Computed values

Task: estimate the r2SCAN meta-GGA result for Ir3Ag2Co2 (Cm).
Answer: average DOS within approximately ±0.2 eV of the Fermi level 0.768 states/eV per atom, spin polarisation near the Fermi level -38.00 % and highest spin moment of any atom 2.130 μ_B

Task: estimate the DFT (PBEsol) result for hcp Al (+1.8% shear deformation between [0001] and [11-20]).
Answer: average DOS within approximately ±0.2 eV of the Fermi level 0.422 states/eV per atom and ⟨vF⟩ 14.57 10⁵ m/s

Q: What does HSE06 hybrid DFT give for Ni4PdCo3 (Pmm2)?
A: The average DOS within approximately ±0.2 eV of the Fermi level is 0.336 states/eV per atom, the spin polarisation near the Fermi level is -33.10 % and the highest spin moment of any atom is 2.158 μ_B.

Q: What does MS0 give for MgLa3S (Pmmm)?
A: The average DOS within approximately ±0.2 eV of the Fermi level is 0.879 states/eV per atom.

Q: What does HSE06 hybrid DFT give for Cu7Pd3 (C2/m) (uniaxial strain ∥ [001]: -2.4%)?
A: The average DOS within approximately ±0.2 eV of the Fermi level is 0.200 states/eV per atom, the E_strain is 4.491 meV/atom and the tension-positive uniaxial stress is -4.584 GPa.

Q: What does r2SCAN meta-GGA give for Sn4AlC2Se (P-6m2)?
A: The average DOS within approximately ±0.2 eV of the Fermi level is 0.291 states/eV per atom.

Q: What does HISS give for Ag2Pd5Mg (I4/mmm)?
A: The average DOS within approximately ±0.2 eV of the Fermi level is 0.358 states/eV per atom.

Q: What does MVS give for AlCuPtRu (F-43m) (remark: doubtful: the average over energy may be far from the value at the Fermi level itself, and can even change the other way)?
A: The average DOS within approximately ±0.2 eV of the Fermi level is 0.772 states/eV per atom.

Q: What does DFT-LDA give for SnZrSe4 (P2/m)?
A: The average DOS within approximately ±0.2 eV of the Fermi level is 0.292 states/eV per atom.

Task: estimate the DFT (PBEsol) result for Al4CoIr5 (P4/mmm) (at a pressure of 5 GPa).
Answer: average DOS within approximately ±0.2 eV of the Fermi level 0.515 states/eV per atom, spin polarisation near the Fermi level -58.35 % and highest spin moment of any atom 1.942 μ_B

Q: What does HSE06 hybrid DFT give for YInSe2 (Cccm)?
A: The average DOS within approximately ±0.2 eV of the Fermi level is 0.224 states/eV per atom.

Task: estimate the PBEsol+SOC result for AlPdNi2 (P4/mmm) (cell parameters taken from PdPt2Al).
Answer: average DOS within approximately ±0.2 eV of the Fermi level 1.012 states/eV per atom, highest spin moment of any atom 0.335 μ_B and max. abs. orbital moment on a single atom 0.033 μ_B